First-principles data

| Crystal | Space group | Method | Result |
|---|---|---|---|
| RuS | P4/nmm | r2SCAN+rVV10 | quadrupole coupling size (S) 10.8 MHz; highest NQR line (S) 5.39 MHz |
| RaPdCl6 | R-3m | r2SCAN+rVV10 shifted to the HSE06 gap | refractive index at 589 nm (across c) 2.66; refractive index at 589 nm (along c) 2.94 |
| Co3Ge | Fm-3m | r²SCAN | magnetisation 1.15 T; spin polarisation at Fermi level -54 % |
| Ti3Al5 | I4/mmm | r²SCAN | mean Bader charge (Ti) 0.80 e; mean Bader charge (Al) -0.48 e |